First-principles data

crystal; case; functional; remark; result
rutile TiO2 with 2 Ti replaced by V and 2 O by N in a supercell of 8 formula units; lowest arrangement found, stress-free, space group P1; PBEsol; not checked against measurements; "lowest Γ-point optical phonon frequency (24-atom cell, no LO-TO splitting) 77 cm^-1; frequency of the highest zone-center optical mode (24 atoms per cell, no LO/TO splitting) 978 cm^-1"
rutile-type TiO2 with 1 Sn substituted for Ti per 8 formula units; (101) film clamped to the lattice of RuO2, space group P1; PBEsol; "not checked against measurements; for one orientation of the dopants"; "lowest Γ-point optical phonon frequency (24-atom cell, no LO-TO splitting) 26 cm^-1; frequency of the highest zone-center optical mode (24 atoms per cell, no LO/TO splitting) 817 cm^-1"
rutile TiO2 with 2 Al_Ti and 1 V_O per 8-f.u. cell; lowest arrangement found, (101) film at 0% biaxial strain, space group Cm; PBEsol; not checked against measurements; "lowest Γ-point optical phonon frequency (23-atom cell, no LO-TO splitting) 93 cm^-1; frequency of the highest zone-center optical mode (23 atoms per cell, no LO/TO splitting) 851 cm^-1"
rutile TiO2 with 1 Sr for Ti and 1 O vacancy in 16 formula units; lowest arrangement found, stress-free, space group Cm; PBEsol; "not checked against measurements; the rutile cell is partly reconstructed; the rutile cell can't hold a distortion that may lower it"; "lowest Γ-point optical phonon frequency (47-atom cell, no LO-TO splitting) 60 cm^-1; frequency of the highest zone-center optical mode (47 atoms per cell, no LO/TO splitting) 871 cm^-1"
(Ga, F) co-substituted perovskite BaTiO3 (1 Ga on Ti sites and 1 F on O sites per 8 formula units); lowest arrangement found, stress-free, space group Cm; PBEsol; not checked against measurements; "lowest Γ-point optical phonon frequency (40-atom cell, no LO-TO splitting) 94 cm^-1; frequency of the highest zone-center optical mode (40 atoms per cell, no LO/TO splitting) 770 cm^-1"
perovskite (CaTiO3)_8 cell with Y occupying 2 of the Ca positions and 1 more left vacant; lowest arrangement found, stress-free, space group Pm; PBEsol; not checked against measurements; "lowest Γ-point optical phonon frequency (39-atom cell, no LO-TO splitting) 78 cm^-1; frequency of the highest zone-center optical mode (39 atoms per cell, no LO/TO splitting) 806 cm^-1"
perovskite (BaTiO3)_8 containing 1 substitutional Zr at Ti positions; stress-free, space group R3m; PBEsol; not checked against measurements; "lowest Γ-point optical phonon frequency (40-atom cell, no LO-TO splitting) 92 cm^-1; frequency of the highest zone-center optical mode (40 atoms per cell, no LO/TO splitting) 787 cm^-1"
perovskite (SrTiO3)_8 containing 4 substitutional Ca at Sr positions; one quasi-random cell, (001) film at 0% biaxial strain, space group Pm; PBEsol; "not checked against measurements; for one orientation of the dopants"; "lowest Γ-point optical phonon frequency (40-atom cell, no LO-TO splitting) 42 cm^-1; frequency of the highest zone-center optical mode (40 atoms per cell, no LO/TO splitting) 816 cm^-1"
perovskite (SrTiO3)_4 containing 1 substitutional Ba at Sr positions; (110) film at +2% biaxial strain, space group Pm; PBEsol; "not checked against measurements; for one orientation of the dopants"; "lowest Γ-point optical phonon frequency (20-atom cell, no LO-TO splitting) 45 cm^-1; frequency of the highest zone-center optical mode (20 atoms per cell, no LO/TO splitting) 795 cm^-1"
In-doped anatase TiO2 with 2 In substituting for Ti and 1 oxygen vacancy per 24 formula units; lowest arrangement found, stress-free, space group Pmm2; PBEsol; not checked against measurements; "lowest Γ-point optical phonon frequency (71-atom cell, no LO-TO splitting) 53 cm^-1; frequency of the highest zone-center optical mode (71 atoms per cell, no LO/TO splitting) 922 cm^-1"
anatase TiO2 with 1 Be for Ti and 1 O vacancy in 12 formula units; lowest arrangement found, stress-free, space group Cm; PBEsol; not checked against measurements; "lowest Γ-point optical phonon frequency (35-atom cell, no LO-TO splitting) 79 cm^-1; frequency of the highest zone-center optical mode (35 atoms per cell, no LO/TO splitting) 892 cm^-1"
layered Ruddlesden-Popper perovskite Ba3Ti2O7; stress-free, space group Fmm2; PBEsol; not checked against measurements; "lowest Γ-point optical phonon frequency (24-atom cell, no LO-TO splitting) 76 cm^-1; frequency of the highest zone-center optical mode (24 atoms per cell, no LO/TO splitting) 742 cm^-1"